Calculated properties

[r2SCAN] K2TiMo3O12 [No. 166]: O 2p orbital occupancy per atom = 4.8, oxygen 2p band centre (filled states only, valence band top at zero) = -2.18 eV
[r2SCAN] Ti6RhAu [No. 200]: Ti 3d PDOS at EF (states/eV/Ti atom) = 0.86, Rh 4d PDOS at EF (states/eV/Rh atom) = 0.27, Au 5d PDOS at EF (states/eV/Au atom) = 0.087
[r2SCAN+U] elpasolite Cs2NaCeCl6: elastic stiffness constant C11 = 41.5 GPa, elastic stiffness constant C12 = 9.6 GPa, elastic stiffness constant C44 = 8.4 GPa
[r2SCAN+rVV10] CsBrCl [No. 139]: conduction-band effective mass = 2.10 mₑ
[r2SCAN+U shifted to the HSE06 gap] Ti3V2Sb(PO4)6 [R3]: real part of the refractive index at 589 nm with the electric field perpendicular to c = 1.90, index of refraction along c at a wavelength of 589 nm = 2.22
[r2SCAN] LuNi2Ge2 [No. 139]: minimum Ni–Ge interatomic distance = 2.32 Å, minimum Lu–Ge interatomic distance = 3.08 Å
[r2SCAN+rVV10] RbAg3ZrS4 [No. 215]: E_f = -0.87 eV per atom
[r2SCAN] Pt2AlCrO8 [No. 71]: magnetic moment on the platinum atom = -0.11 Bohr magnetons, magnetic moment on the chromium atom = 1.67 Bohr magnetons
[r2SCAN] Mo3Mn [Cmmm]: maximum sphere-projected spin moment = 3.32 Bohr magnetons
[r2SCAN] CuAu2ZnAl [No. 11]: zz component of the Cu electric-field-gradient tensor in its principal axis system = -0.42 ×10²¹ V/m², EFG asymmetry (Cu) = 0.41, Cu quadrupolar coupling constant CQ (absolute value) = 2.22 MHz, highest pure quadrupole resonance frequency of copper = 1.14 MHz, zz component of the Zn electric-field-gradient tensor in its principal axis system = 4.46 ×10²¹ V/m², EFG asymmetry (Zn) = 0.26
[r2SCAN+U] BaCuFeF7 [No. 5]: maximum sphere-projected spin moment = 4.03 Bohr magnetons, ΔE (lowest non-altermagnetic order minus lowest altermagnetic order) = -1.4 meV per magnetic atom
[r2SCAN] V2Se3 [No. 1]: E_f = -0.93 eV per atom
[r2SCAN+rVV10] TeSO5 [P-1]: elastic stiffness constant C45 = 2.1 GPa, elastic stiffness constant C46 = -10.3 GPa, elastic stiffness constant C56 = -0.6 GPa
[r2SCAN] Hf4Mn7Ge6 [No. 229]: mean atoms-in-molecules (AIM) basin volume for Hf = 14.4 Å3, mean atoms-in-molecules (AIM) basin volume for Mn = 13.1 Å3, mean atoms-in-molecules (AIM) basin volume for Ge = 19.0 Å3
[r2SCAN+rVV10] CdNpO2(TeO3)2 [No. 12]: electron effective mass along b = 1.5 mₑ
[r2SCAN+rVV10] Ba3Ag2P4 [No. 12]: mean atoms-in-molecules (AIM) basin volume for Ba = 26.3 Å3, mean atoms-in-molecules (AIM) basin volume for Ag = 22.8 Å3, mean atoms-in-molecules (AIM) basin volume for P = 25.0 Å3